Calculated properties

Task: estimate the LAK result for WPCl (space group P-6m2).
Answer: density of states within about 0.2 eV of the Fermi level 0.585 states/eV per atom

Q: What does hybrid DFT (HSE06) give for a two-dimensional crystal of PtSe6Zr2 (on the lattice of HfZr2Se6)?
A: The theoretical smallest direct gap is 1.741 eV.